Calculated properties

| formula | case | theory | remark | decadic logarithm of the unimolecular rate constant (s⁻¹) for reaction of the adsorbed complex at 300 °C | decadic logarithm of the unimolecular rate constant (s⁻¹) for reaction of the adsorbed complex at 400 °C |
|---|---|---|---|---|---|
| α-cristobalite SiO2(101) with a single-silanol surface concentration of 4.9 × 10¹⁴ cm⁻² | reaction O-SiHCl2* + NH3 → O-SiCl2(NH2)* + H2 (co-reactant's ligand exchange; following O-H* + SiHCl3 → O-SiHCl2* + HCl; the grafted Si is bonded to one O of the surface), A_cell = 1.63 nm² | transition-state theory on rev-vdW-DF2//r²SCAN+rVV10 | r2SCAN+rVV10 missed its lab check on barriers | 1.6 | 3.1 |